{"compound": "Al2Cu", "space_group": "I4/mcm, tetragonal", "system": "random vacancies on the Cu sublattice, 6.2 per 100 lattice sites, or 19% of the Cu sites", "method": "r2SCAN on PBEsol geometries", "DOS at E_F [states/(eV atom)]": 0.35}
{"compound": "TiSi2", "space_group": "Fddd, orthorhombic", "system": "randomly distributed O interstitials, 11.9 per 100 lattice sites", "method": "LDA on PBEsol geometries", "remark": "the interstitials may not be on their most stable site; not fully relaxed", "DOS at E_F [states/(eV atom)]": 0.36}
{"compound": "AlIr", "space_group": "Pm-3m, cubic", "system": "freestanding 1.05 nm (100) film, 7 atomic layers, both faces Al-terminated", "method": "RPBE on rescaled r2SCAN geometries", "DOS at E_F [states/(eV atom)]": 0.467}
{"compound": "Ir", "space_group": "Fm-3m, cubic", "system": "freestanding 1.16 nm (100) film, 6 atomic layers, with 6.7 N atoms/nm² adsorbed in an ordered layer on the top face", "method": "PBEsol + non-self-consistent spin-orbit coupling on rescaled r2SCAN geometries", "N(E_F) per atom of the conductor [states/(eV atom)]": 1.17}
{"compound": "Mo2N", "space_group": "I41/amd", "system": "free-standing 0.64 nm thick (100) film, 3 atomic layers", "method": "RPBE on rescaled r2SCAN geometries", "DOS at E_F [states/(eV atom)]": 0.872}
{"compound": "RuAl", "space_group": "Pm-3m", "system": "free-standing 0.63 nm thick (110) film, 3 atomic layers, with 7.9 Cl atoms/nm² adsorbed in an ordered layer on the top face", "method": "PBEsol on rescaled r2SCAN geometries", "remark": "functionals differ widely on its moments", "N(E_F) per atom of the conductor [states/(eV atom)]": 0.758}
{"compound": "Ag", "space_group": "Fm-3m, cubic", "system": "freestanding 0.62 nm (100) film, 3 atomic layers", "method": "r²SCAN", "DOS at E_F [states/(eV atom)]": 0.303}
{"compound": "NbAs", "space_group": "I41md, tetragonal", "system": "freestanding 0.59 nm (001) film, 4 atomic layers, unlike faces with the top one Nb-terminated, with 8.3 F atoms/nm² adsorbed in an ordered layer on the top face", "method": "PBEsol + non-self-consistent spin-orbit coupling on rescaled r2SCAN geometries", "remark": "functionals differ widely on its moments", "N(E_F) per atom of the conductor [states/(eV atom)]": 0.712}
{"compound": "AlNi", "space_group": "Pm-3m, cubic", "system": "randomly distributed C interstitials, 11.8 per 100 lattice sites, begun on the site that a DFT search chose", "method": "r2SCAN on PBEsol geometries", "remark": "the interstitials may not be on their most stable site; many interstitials left their starting site; the lattice partly rebuilt itself on relaxing; a cell changed shape, which a film might not allow; not fully relaxed", "DOS at E_F [states/(eV atom)]": 0.35}
{"compound": "structurally amorphous Ru54Ta36N10", "system": "melt-quenched", "method": "GGA-PBEsol", "remark": "a learned potential made the glass", "density of states at the Fermi energy N(E_F) [states/(eV atom)]": 0.73}
{"compound": "Ta", "space_group": "Im-3m, cubic", "system": "freestanding 1.81 nm (111) film, 19 atomic layers", "method": "PBEsol on rescaled r2SCAN geometries", "remark": "functionals differ widely on its moments", "DOS at E_F [states/(eV atom)]": 1.42}
{"compound": "AlPd", "space_group": "P213, cubic", "system": "random vacancies on the Pd sublattice, 6.2 per 100 lattice sites, or 12% of the Pd sites", "method": "r2SCAN on PBEsol geometries", "DOS at E_F [states/(eV atom)]": 0.28}
{"compound": "Ta2N", "space_group": "P-3m1, trigonal", "system": "O randomly substituted for N, 6.1 per 100 lattice sites, or 18% of the N sites", "method": "LDA on PBEsol geometries", "remark": "a cell changed shape, which a film might not allow", "DOS at E_F [states/(eV atom)]": 0.49}
{"compound": "ZrAl3", "space_group": "I4/mmm, tetragonal", "system": "Zr randomly substituted for Al, D023 structure, 2.9 per 100 lattice sites, or 4% of the Al sites", "method": "r2SCAN on PBEsol geometries", "DOS at E_F [states/(eV atom)]": 0.31}
{"compound": "TaN", "space_group": "P-6m2, hexagonal", "system": "freestanding 0.44 nm (11-20) film, 3 atomic layers", "method": "PBEsol on rescaled r2SCAN geometries", "DOS at E_F [states/(eV atom)]": 0.566}
{"compound": "Mo", "space_group": "Im-3m", "system": "free-standing 0.63 nm thick (100) film, 4 atomic layers, with 10.1 Cl atoms/nm² adsorbed in an ordered layer on the top face", "method": "RPBE on rescaled r2SCAN geometries", "N(E_F) per atom of the conductor [states/(eV atom)]": 0.582}
{"compound": "CaAl4", "space_group": "I4/mmm, tetragonal", "system": "random vacancies on the Al sublattice, 6.0 per 100 lattice sites, or 8% of the Al sites", "method": "LDA on PBEsol geometries", "remark": "the lattice partly rebuilt itself on relaxing; a cell changed shape, which a film might not allow", "DOS at E_F [states/(eV atom)]": 0.33}
{"compound": "CoSi2", "space_group": "Fm-3m, cubic", "system": "random vacancies on the Si sublattice, 2.9 per 100 lattice sites, or 4% of the Si sites", "method": "r2SCAN on PBEsol geometries", "DOS at E_F [states/(eV atom)]": 0.34}
{"compound": "HfN", "space_group": "Fm-3m", "system": "randomly placed H atoms on N sites, 12.0 per 100 lattice sites, or 24% of the N sites", "method": "r2SCAN on PBEsol geometries", "DOS at E_F [states/(eV atom)]": 0.28}
{"compound": "WC", "space_group": "P-6m2, hexagonal", "system": "unsupported nanowire of diameter 1.06 nm with its axis along [0001], made, 24 atoms per repeat, as W12C12", "method": "RPBE on rescaled r2SCAN geometries", "remark": "functionals differ widely on its moments", "DOS at E_F [states/(eV atom)]": 0.642}
{"compound": "TaP", "space_group": "I41md, tetragonal", "system": "unsupported nanowire of diameter 0.49 nm with its axis along [100], made, 4 atoms per repeat, as Ta2P2", "method": "r²SCAN", "remark": "another spin state competes", "N(E_F) (with broadening, E_F within the gap) [states/(eV atom)]": 0.0264}
{"compound": "PtSi", "space_group": "Pnma, orthorhombic", "system": "freestanding 0.84 nm (100) film, 12 atomic layers, both faces Si-terminated and cut 0.96 Å above the next Pt layer", "method": "r²SCAN", "DOS at E_F [states/(eV atom)]": 0.244}
{"compound": "WSi2", "space_group": "I4/mmm", "system": "randomly placed Ge atoms on Si sites, 12.2 per 100 lattice sites, or 18% of the Si sites", "method": "LDA on PBEsol geometries", "DOS at E_F [states/(eV atom)]": 0.10}
{"compound": "RhSi", "space_group": "Pnma, orthorhombic", "system": "unsupported nanowire of diameter 0.75 nm with its axis along [010], made, 10 atoms per repeat, as Rh5Si5", "method": "r²SCAN", "remark": "magnetic here, unlike the bulk, perhaps spuriously; functionals differ widely on its moments; its moments gain little, and may vanish with more k-points", "DOS at E_F [states/(eV atom)]": 0.434}